{"compound": "indium phosphide", "system": "antisite phosphorus on the indium sublattice next to a beryllium substitutional on indium, charge -1, atom: P with 4 P at 2.29 to 2.85 Å, part of the defect", "method": "PBEsol ΔSCF on r2SCAN geometries", "remark": "such values missed their lab check, which had only other elements; one k-point can split like atoms by about 0.3 eV", "P 2p core-level shift relative to the perfect crystal [eV]": 1.20}